{"compound": "wurtzite beryllium monoxide", "system": "(V_O + V_O) complex, in its lowest form at each charge", "method": "DD-r2SCAN", "remark": "not checked against measurements", "ΔV_rel (q = +1, E_F = E_V) [Å3]": -0.2, "relaxation volume (charge state +1, electron reservoir at the CBM) [Å3]": 8.0, "slope of defect formation energy vs. (001) biaxial tensile strain, charge state +1, Fermi level at VBM [meV/%]": 60, "strain derivative of the defect formation energy for uniaxial stress along [100] (tensile strain positive), charge state +1, E_F at the VBM, minimum over defect orientations [meV/%]": 16, "max. dE_f/dε over orientations (uniaxial stress ∥ [100], tensile ε > 0, q = +1, E_F = E_VBM) [meV/%]": 26}
{"compound": "gallium monoarsenide", "space_group": "F-43m", "system": "Bi substituting for As at the (110) antiphase boundary, after sliding sideways from the ideal structure, charge 0", "method": "r2SCAN (VASP)", "ΔV_rel at a site remote from the fault plane [Å3]": 14.8}
{"compound": "ordered Hf0.5Zr0.5O2", "space_group": "Pc", "system": "Ge_Hf, an ordered alloy, in its lowest form at each charge", "method": "DFT-HSE06", "remark": "not checked against measurements", "ΔV_rel (q = -2, E_F = E_V) [Å3]": 9.5, "relaxation volume (charge state -2, electron reservoir at the CBM) [Å3]": 6.1, "slope of defect formation energy vs. (001) biaxial tensile strain, charge state -2, Fermi level at VBM [meV/%]": -188, "formation energy change per unit tensile strain under [100] uniaxial stress, q = -2, E_F at the valence band maximum [meV/%]": -15}
{"compound": "wurtzite aluminium nitride", "space_group": "P63mc", "system": "Sb_N, in its lowest form at each charge", "method": "DFT-r2SCAN", "remark": "not checked against measurements", "ΔV_rel (q = +2, E_F = E_V) [Å3]": 21.9, "relaxation volume (charge state +2, electron reservoir at the CBM) [Å3]": 35.4, "slope of defect formation energy vs. (001) biaxial tensile strain, charge state +2, Fermi level at VBM [meV/%]": -300, "strain derivative of the defect formation energy for uniaxial stress along [100] (tensile strain positive), charge state +2, E_F at the VBM, minimum over defect orientations [meV/%]": -130, "max. dE_f/dε over orientations (uniaxial stress ∥ [100], tensile ε > 0, q = +2, E_F = E_VBM) [meV/%]": -60}
{"compound": "zinc-blende Si0.5Ge0.5", "system": "vanadium in an interstitial position, an ordered alloy, in its lowest form at each charge", "method": "DFT-HSE06", "remark": "the spin is unsure; not checked against measurements", "ΔV_rel (q = +1, E_F = E_V) [Å3]": 9.9, "relaxation volume (charge state +1, electron reservoir at the CBM) [Å3]": 7.1, "lowest (most negative or least positive) strain derivative of the formation energy among defect orientations, (001) biaxial tension, charge state +1, Fermi level at the valence band maximum [meV/%]": -82, "largest (most positive) strain derivative of the formation energy among defect orientations, (001) biaxial tension, charge state +1, Fermi level at the valence band maximum [meV/%]": -61, "strain derivative of the defect formation energy for uniaxial stress along [110] (tensile strain positive), charge state +1, E_F at the VBM, minimum over defect orientations [meV/%]": -39, "max. dE_f/dε over orientations (uniaxial stress ∥ [110], tensile ε > 0, q = +1, E_F = E_VBM) [meV/%]": -29}
{"compound": "InGaZnO4", "space_group": "P2/m", "system": "F on O's site next to interstitial F, with its cations ordered, in its lowest form at each charge", "method": "DFT-HSE06", "remark": "not checked against measurements", "ΔV_rel (q = +1, E_F = E_V) [Å3]": 13.2, "relaxation volume (charge state +1, electron reservoir at the CBM) [Å3]": 16.9}
{"compound": "elemental ruthenium", "space_group": "P63/mmc", "system": "migration of the Ru vacancy, self-diffusion", "method": "DFT-r2SCAN", "ΔV_rel (ground state) [Å3]": -4.2, "saddle-point relaxation volume [Å3]": -1.4}
{"compound": "B1 zirconium(III) nitride", "system": "V_Zr", "method": "RPBE", "remark": "not checked against measurements", "V_rel [Å3]": -3.2, "dE_f/dε for biaxial strain in the (001) plane, tension positive [meV/%]": 75, "strain coefficient of the formation energy for uniaxial stress along [100], tension positive [meV/%]": 31}